Q: What does r²SCAN+SOC give for Nb4Ir4Ga2BiSb [I-4] (+2.25% shear strain between [110] and [001])?
A: The calculated minimum direct band gap is 0.629 eV.

Task: estimate the DFT-LDA result for orthorhombic InAu₂Fe [No. 47].
Answer: net magnetic moment μ 0.0 Bohr magnetons per atom